We ran r²SCAN+rVV10 on hexagonal NaAs₂O₃Cl (space group P6mm, hexagonal) and found that its magnetic moment is 0.00 μB/atom. We ran r2SCAN meta-GGA on tetragonal MgLa₂Sb₄ (space group I4̄m2, tetragonal) and found that its magnetic moment is 0.00 μB/atom. When tetragonal Ni₄Y₃B₄C₃ (space group I4/mmm, tetragonal) is calculated with DFT (PBE), the magnetic moment is 0.00 μB/atom. We ran r²SCAN+rVV10 on trigonal Th₃Si₄Cl₂ (space group P3̄m1, trigonal) and found that its magnetic moment is 0.00 μB/atom. We ran r2SCAN meta-GGA on Fe3As (space group I4/mmm) and found that its magnetic moment is 2.07 μB/atom. We ran HSE06 hybrid DFT on Cs2Cu4ClF11 (space group C2) and found that its magnetic moment is 0.00 μB/atom. When K2NaSbS3 (space group Cc) is calculated with DFT (PBE), the magnetic moment is 0.00 μB/atom. We ran r2SCAN meta-GGA on tetragonal NiTi₂Si₂ (space group P4/mbm, tetragonal) and found that its magnetic moment is 0.00 μB/atom.